{"compound": "gas-phase formation of RhF5I and SiH2FI from RhF6 and SiH2I2 via ligand exchange", "method": "PBE0-D3(BJ)//ωB97X-D3(BJ)", "remark": "not checked against measurements; DFT didn't confirm the whole path", "transition-state enthalpy at 298 K (relative to the separated reactants, quartet path, step 2 of 2) [kJ/mol]": -158.5}
{"compound": "low quartz (SiO2)", "system": "C_Si–V_O pair, net spin 0 μB at charge +2 and 1 μB at charge +1, in a metastable form at charge +2", "method": "HISS + one-dimensional multiphonon theory with HSE06 coupling", "remark": "one charge is never the lowest (negative U); the carrier changes its orbital on the way; one vibration describes it poorly; from an extrapolated curve; other routes probably dominate; such values missed their lab check badly, and real capture can be far faster", "direct multiphonon capture cross-section at 300 K (electron capture at charge +2) [cm²]": 1.4e-15}
{"compound": "the first transition state in the aqueous cleavage of the Ge-O bond of Ge(OH)3-OSiH3 (a cluster model of SiGe's oxide) by water", "system": "2 further explicit waters, in pure water, associative path; at this point: Ge-O forms", "method": "ωB97M-V/SMD//B3LYP-D4", "Ge-O Wiberg bond order (bond to the leaving group)": 0.72, "intrinsic atomic orbital charge on the central Ge [e]": 1.77, "intrinsic atomic orbital charge on the leaving O [e]": -0.98, "Ge-O Wiberg bond order (forming bond)": 0.10}
{"compound": "product complex of the gas-phase ligand exchange Ni(CH2CHCH2)Cp + Al(N(CH3)2)3 → Ni(N(CH3)2)Cp + Al(CH2CHCH2)(N(CH3)2)2", "system": "singlet", "method": "r2SCAN-D4//ωB97X-D3(BJ)", "remark": "not checked against measurements", "enthalpy at 298 K relative to the separated reactants [kJ/mol]": -80.4}
{"compound": "Si(100)-(2×1), with one Cl on each dimer atom", "system": "etch step Cl(g) → Cl (on the site's own Si), with the surface's Ge-Si parted (the first reaction of Cl• near the Si-Si back bond of (*Ge)(*Si)SiCl2; once the site has reacted with 1 Cl2; Ge in place of one of the site's Si neighbours), 1.18 nm² cell", "method": "rev-vdW-DF2//r2SCAN+rVV10", "remark": "r2SCAN+rVV10 missed its lab check on barriers; another bond may react more easily; includes the strain of a crowded layer; semilocal DFT tends to lower or remove radicals' barriers; without the halogen atom's spin-orbit coupling", "transition-state energy (relative to the separated reactants) [eV]": -0.56}
{"compound": "the aqueous cleavage of the Ge-O bond of Ge(OH)3-OGe(OH)3 (a cluster model of GeO2) by acid hydrolysis with H3O⁺", "system": "2 further explicit waters, etchant at 1 mol/L, associative path", "method": "LC-ωPBE-D3(BJ)/SMD//B3LYP-D4", "remark": "this method missed its lab check; in ωB97M-V/SMD it lies below a neighboring minimum, so is no barrier from that side; probably too high, as the hydronium must stay beside the bond", "Gibbs energy of the second transition state relative to the separated reactants (H transfer, 25 °C) [kJ/mol]": 46.3, "Gibbs energy of the third transition state relative to the separated reactants (Ge-O breaks and H transfer, 25 °C) [kJ/mol]": 41.1}
{"compound": "gas-phase dissociative electron attachment e⁻ + Ag(Me-amd) → Ag⁻ + Me-amd", "system": "Me-amd: N,N'-dimethylacetamidinato", "method": "CCSD(T)//ωB97X-D3(BJ)", "remark": "not checked against measurements", "thermochemical threshold energy at 0 K [eV]": 0.74}
{"compound": "first-order saddle point on the gas-phase ligand-exchange pathway from SiH2Br2 + BH3 to SiH3Br + BH2Br", "system": "singlet path", "method": "ωB97X-D3(BJ)", "B-Br distance (forming bond) [Å]": 2.10, "B-Br Mayer bond order (forming bond)": 0.78}